Simulation summary

orthorhombic InAu₂Bi (space group Pmmn), Pb incorporated on the In sublattice, substitution level 1/8; SevenNet-l3i5 (machine-learned potential) (remark: doubtful: it relaxed to a cell whose proportions differ from the given one's by over 8%); substitutional energy 0.44 eV
orthorhombic Ni₂AgCu₅ (space group Pmm2), (1 1 0) slab, 4.2 Å thick; r2SCAN+rVV10; WF 4.97 eV
monoclinic BiInSb₂Se₆ (space group Cm), two-dimensional (2D) nanosheet, 2-layer-thick film; HSE06+D3; calculated bandgap energy 1.02 eV
tetragonal CaTaGe (space group P4/nmm), (1 0 1) slab, 3.6 Å thick; optPBE-vdW; WF 2.82 eV
nickel(IV) oxide (NiO₂), F incorporated on the O sublattice in a sheet, substitution level 1/24; DFT-HSE06 (remark: doubtful: differences from other cells or methods may come from unequal k-meshes, smearings or other settings); calculated largest energy gap near the Fermi level 1.442 eV; calculated E_gap (HOMO-LUMO) 1.442 eV; largest local spin magnetic moment μ_spin 0.840 μ_B
rhombohedral ZnMoF₆ (space group R3̄), (112̄0) slab, 5.2 Å thick; DFT-HSE06; largest local spin magnetic moment μ_spin 1.182 μ_B
tetragonal TiNb₂Ga₂ (space group P4/mbm); MACE-MPA-0 (machine-learned potential); cell volume per atom 16.8 Å^3/atom
tetragonal MnPdGa₂ (space group P4/mmm), (1 1 0) slab, 5.9 Å thick; HSE12s; magnetic moment per atom 1.06 μB per atom